{"compound": "platinum vanadium sulfide (PtV2S6)", "system": "W(V) in a sheet, 1 of 6 replaced", "method": "optB86b-vdW", "density of states within about 0.4 eV of the Fermi level [states/eV per atom]": 0.295}
{"compound": "lithium uranium nitride (Li2UN2)", "space_group": "No. 164", "method": "SCAN+rVV10", "density of states within about 0.4 eV of the Fermi level [states/eV per atom]": 0.769, "spin polarisation near the Fermi level [%]": 92.32, "largest spin moment on one atom [μB]": 1.956}
{"compound": "TiOBr", "space_group": "No. 59", "method": "r2SCAN meta-GGA", "density of states within about 0.4 eV of the Fermi level [states/eV per atom]": 0.497}
{"compound": "YScAg4 intermetallic", "space_group": "No. 65", "method": "r2SCAN meta-GGA", "density of states within about 0.4 eV of the Fermi level [states/eV per atom]": 0.392}
{"compound": "MgLaZn2In intermetallic", "space_group": "No. 22", "method": "vdW-DF-cx", "density of states within about 0.4 eV of the Fermi level [states/eV per atom]": 0.563}
{"compound": "CrRh2Pt", "space_group": "P4/mmm", "system": "Pd substituting for Rh, 1 in 16", "method": "r2SCAN meta-GGA", "density of states within about 0.4 eV of the Fermi level [states/eV per atom]": 1.065, "spin polarisation near the Fermi level [%]": 32.63, "net spin moment of the cell [μB]": 16.54, "largest spin moment on one atom [μB]": 2.922}
{"compound": "V6PtNi", "space_group": "Pm-3", "method": "r2SCAN+SOC", "density of states within about 0.4 eV of the Fermi level [states/eV per atom]": 1.176}
{"compound": "copper silver antimonide (CuAgSb2)", "space_group": "No. 6", "method": "HSEsol", "density of states within about 0.4 eV of the Fermi level [states/eV per atom]": 0.344}
{"compound": "BaIr2GaSn intermetallic", "space_group": "No. 129", "system": "V(Ga)×, periodic cell with 30 atoms", "method": "HSE06 hybrid DFT", "density of states within about 0.4 eV of the Fermi level [states/eV per atom]": 0.331}
{"compound": "lanthanum ruthenium gallium boride (LaRu2Ga2B)", "space_group": "No. 123", "method": "r2SCAN+D3(BJ)", "density of states within about 0.4 eV of the Fermi level [states/eV per atom]": 0.311}
{"compound": "TaSi2C3", "space_group": "Cm", "system": "neutral Si vacancy (site 4 of 4), 36-atom cell", "method": "r2SCAN meta-GGA", "density of states within about 0.4 eV of the Fermi level [states/eV per atom]": 0.154}
{"compound": "Rb2WClBr5", "space_group": "No. 107", "method": "r2SCAN meta-GGA", "density of states within about 0.4 eV of the Fermi level [states/eV per atom]": 0.821}
{"compound": "radium scandium platinum oxide (Ra2ScPtO6)", "space_group": "No. 225", "system": "Cl(O), 1 of 24 replaced", "method": "OFR2", "density of states within about 0.4 eV of the Fermi level [states/eV per atom]": 0.512}
{"compound": "Hf2PdAg3 intermetallic", "space_group": "No. 99", "method": "HSE06 hybrid DFT", "density of states within about 0.4 eV of the Fermi level [states/eV per atom]": 0.308}
{"compound": "Hf3NbC4", "space_group": "Cmmm", "system": "neutral C interstitial, 32-atom cell", "method": "r2SCAN+SOC", "density of states within about 0.4 eV of the Fermi level [states/eV per atom]": 0.215}
{"compound": "Sc4ZrCu intermetallic", "space_group": "No. 123", "system": "V(Sc)× (12-fold site), periodic cell with 24 atoms", "method": "HSE06 hybrid DFT", "density of states within about 0.4 eV of the Fermi level [states/eV per atom]": 0.819}